First-principles data

According to r2SCAN+rVV10, the removal of one surface atom as V(g) on bare VN(100) (0.67 nm² cell) (remark: not checked against measurements; an upper bound; its electronic state is in doubt) has a removal energy (at the easiest site found, with any ligands taken from the surface) of 7.63 eV.

According to r2SCAN+rVV10, polar Pca2₁ Hf0.75Zr0.25O2 containing La on 6.25% of cation sites together with compensating O-site vacancies on 1.56% of O sites (no applied stress, one quasirandom Hf23Zr7La2O63 supercell, single-domain homogeneous reversal by way of the T phase (P4_2/nmc)) (remark: the tetragonal structure is distorted) has a mean travel of the anions relative to the cations of 0.524 Å and an effective charge of an anion over its travel of -1.95 e.